DFT results

formula & space group & system & theory & result \\
\hline
Cu$_{6}$HfZr$_{2}$As$_{6}$ & P-31m, trigonal & - & DFT-HSE06 & density of electronic states g(E) within roughly 0.4 eV on either side of the Fermi level 0.119 states/eV per atom \\
U$_{2}$CuAuSn$_{2}$ & P-6m2, hexagonal & - & DFT-PBEsol & density of electronic states g(E) within roughly 0.4 eV on either side of the Fermi level 1.469 states/eV per atom; spin polarization P close to the Fermi level 38.19 %; largest atomic spin magnetic moment 1.901 μB \\
ScTe & P4/nmm, tetragonal & - & DFT-r2SCAN & density of electronic states g(E) within roughly 0.4 eV on either side of the Fermi level 0.647 states/eV per atom \\
V$_{3}$Al & P4/mmm, tetragonal & iron at the vanadium position (9-fold site), site fraction 1/24 & DFT-PBEsol & density of electronic states g(E) within roughly 0.4 eV on either side of the Fermi level 0.936 states/eV per atom; spin polarization P close to the Fermi level 0.54 %; net magnetic moment of the simulation cell (spin only) 0.497 μB; largest atomic spin magnetic moment 0.386 μB \\
CaAu$_{2}$Al & P6$_{3}$/mmc, hexagonal & - & WC & density of electronic states g(E) within roughly 0.4 eV on either side of the Fermi level 0.388 states/eV per atom \\
Mg3Ni2Ga & Fd-3m & Ge substituting for Ga, 1 in 4 & DFT (LDA) & density of electronic states g(E) within roughly 0.4 eV on either side of the Fermi level 0.443 states/eV per atom \\
Zr2MoRh & P4/mmm & W substituting for Mo, 1 in 8 & r²SCAN+SOC & density of electronic states g(E) within roughly 0.4 eV on either side of the Fermi level 0.765 states/eV per atom \\
Mg2RuPt9 & P4/mmm & Au substituting for Pt (site 3 of 4), 1 in 18 & DFT-PBEsol & density of electronic states g(E) within roughly 0.4 eV on either side of the Fermi level 0.947 states/eV per atom \\